Calculated properties

- amorphous oxide of In and Zn in the atomic ratio 1:3, O atom (bonded to 4 Zn at 1.94 to 2.13 Å), pristine structure from quench run 5: LAK on r2SCAN geometries (remark: such values missed their lab check; a learned potential made the glass) ¹⁷O QCC (C_Q) 1.03 MHz
- interphase-boundary diffusion of Be along coincidence-matched Rh(111)/Al-terminated α-Al2O3(0001), 3:1 lattice match, 30° rotation, strains of -2.2% and -2.2% in Al2O3: RPBE (remark: the same calculation in r2SCAN missed its lab check; an idealized interface; the cell's two interfaces act on each other across the thin layer) Be interstitial/interstitialcy migration energy, [-101] direction 1.43 eV, Be interstitial/interstitialcy migration energy, [1-21] direction 1.43 eV
- Cl_i in amorphous Ga2O3, EF at the CBM, referenced to ½Cl2: HSE06 hybrid DFT (remark: a learned potential made the glass; not checked against measurements) standard deviation of the site-dependent formation energy for the charge state q = -1 0.36 eV
- single Ni adatom on bare CoSi2(111), ending in a Si-Co-Si trilayer, no reaction with the surface: RPBE (remark: the same calculation in r2SCAN+rVV10 missed its lab check) energy required to remove the adatom from the surface to vacuum as a free atom 5.02 eV
- SiH2I2 adsorbed on the Co/Si-terminated (100) surface of CoSi precovered with Co at 20.5 nm⁻², slab cell with a surface area of 1.17 nm²: rev-vdW-DF2 (remark: an adsorbed state may be short-lived; it may split as it lands) net Bader charge of the adsorbate 0.08 e, ΔΦ_ads -0.96 eV, highest-frequency harmonic mode of the adsorbate 2150 cm-1
- c-boron nitride, Be–Be complex (BeB–BeB), charge -1, spin 1/2, about C2v symmetry, nucleus: N with 2 B at 1.49 Å and 2 Be at 1.69 to 1.70 Å, with the most spin: PBEsol on HSE06 geometries isotropic part of the nitrogen-14 hyperfine tensor 6.01 MHz, ¹⁴N dipolar HFCC A_dip (A∥ = A_iso + 2A_dip) 15.1 MHz, e²Qq/h (¹⁴N) 1.12 MHz, atomic spin population (Voronoi partitioning) 0.269 electrons
- amorphous indium gallium zinc oxide with an atomic ratio of In:Ga:Zn = 1:2:1, O atom (bonded to 1 In and 2 Ga; to 1 In, 2 Ga and 1 Zn without the defect; 2.65 Å from the defect) at interstitial H (charge -1; as a hydroxyl; nearest metals Zn at 2.5 Å, Zn at 2.5 Å, Ga at 2.6 Å, Ga at 2.6 Å and Ga at 2.9 Å): LAK on r2SCAN geometries (remark: such values missed their lab check; a learned potential made the glass; metals trap two of the electrons, and in HSE06 such forms are almost never as stable as charge +1; includes a lasting rearrangement of the glass) ¹⁷O QCC (C_Q) -4.84 MHz
- bixbyite indium oxide (Ia-3, #206), N–Ga complex (NO–GaIn), charge +3, C1 symmetry, local vibrational mode: the only one, mainly a stretch of O-N: r2SCAN meta-GGA (remark: its lab check passed, but had no case like this) Δω_harm (¹⁴N → ¹⁵N at the defect N) -25.2 cm-1, harmonic wavenumber shift Δν for ¹⁸O-for-¹⁶O substitution at one oxygen atom 1.25 Å from the defect's nitrogen -37.9 cm-1
- amorphous oxide of In and Ga in the atomic ratio 1:5, Ga atom (bonded to 4 O at 1.84 to 1.87 Å), pristine structure from quench run 4: LAK on r2SCAN geometries (remark: such values missed their lab check; a learned potential made the glass) C_Q (e²qQ/h) of ⁷¹Ga -20.6 MHz
- reaction Al(C2H5)3* → Al(C2H5)2* + C2H5* on Al/Ni-terminated NiAl(110) precovered with 3.0 Me-amd per nm², 1.64 nm² cell, Me-amd: N,N'-dimethylacetamidinate: harmonic transition-state theory on r2SCAN+rVV10//rev-vdW-DF2 (remark: the same calculation in rev-vdW-DF2 missed its lab check on clean surfaces' barriers; the barrier may be too high, as the path starts above the reactants' lowest state; may be too fast, as any rise to the separated fragments isn't counted) log10(k1/s⁻¹), forward step, T = 200 °C -5.5, log10(k1/s⁻¹), forward step, T = 300 °C -3.0, log10(k1/s⁻¹), forward step, T = 400 °C -1.3, log10 of the reactive uptake coefficient at 300 °C, excluding site blocking by the layer -15.6
- zinc blende SiGe (F-43m, #216), Hg substitutional on Si (HgSi), an ordered alloy, charge 0, spin 1, about C3v symmetry, nucleus: Ge with 3 Si at 2.36 to 2.39 Å and 1 Hg at 2.59 Å, with the most spin, mean of 3 alike: HSE06 hybrid DFT (remark: the ground state is unsure) atomic spin population (Voronoi partitioning) 0.238 electrons, s-projected spin magnetization within the atom's PAW sphere 0.010 electrons, PAW-sphere p spin population of the atom 0.130 electrons, d-orbital spin population in the atom's PAW sphere 0.003 electrons
- amorphous indium gallium zinc oxide with an atomic ratio of In:Ga:Zn = 3:2:1, Ga atom (bonded to 4 O; to 5 O without the defect; 2.16 Å from the defect) at an O vacancy (charge 0; the missing O was bonded to 2 In and 1 Ga; nearest metals In at 1.5 Å, In at 1.8 Å, Ga at 2.2 Å, In at 3.6 Å and Ga at 3.7 Å): r2SCAN meta-GGA (remark: such values missed their lab check; a learned potential made the glass; the structure isn't a minimum in HSE06) C_Q (e²qQ/h) of ⁷¹Ga 19.2 MHz, EFG tensor asymmetry 0.46